Calculated properties

[GW (G0W0@r²SCAN)] Al2As2GaInSb2 [Pm, no. 6], +0.75% (010) biaxial strain: theoretical direct gap Eg,dir = 0.817 eV
[PET-OMat-S (machine-learned potential)] yttrium scandium indium nitride YScIn2N4 [R3m, no. 160]: elastic constant C44 = 82.10 GPa, isotropic Poisson ratio (VRH) = 0.253, longitudinal sound speed in the polycrystalline material = 6.566 km/s, transverse sound velocity vt of the polycrystalline aggregate = 3.777 km/s, ΘD (elastic) = 530.1 K